non-crystalline In-Ga oxide of metal composition In:Ga = 1:2, O atom (neighbours Ga at 1.85 Å (which has 3 O), In at 2.11 Å (6 O), Ga at 2.14 Å (6 O), In at 2.27 Å (6 O); 3.99 Å from the defect) at an O vacancy holding one H (charge 0; as H on metal; the missing O was bonded to 1 In and 2 Ga; nearest metals Ga at 1.6 Å, Ga at 1.7 Å, In at 2.9 Å, Ga at 3.1 Å and Ga at 3.2 Å) by LAK on r2SCAN geometries (remark: a learned potential made the glass; this form is never the stable one in HSE06) → s-channel spin population in the atom's projector augmented-wave sphere 0.004 electrons, p-orbital spin population in the atom's PAW sphere 0.058 electrons